MgSnSiGeN4 (Cm, monoclinic), +2% biaxial strain in the (001) plane by PET-OMAD-S (machine-learned potential) -> volume per atom 13.0 Å^3/atom
ordered AlAs0.5P0.5 (P3m1, trigonal) by DFT (r2SCAN) -> volume per atom 21.7 Å^3/atom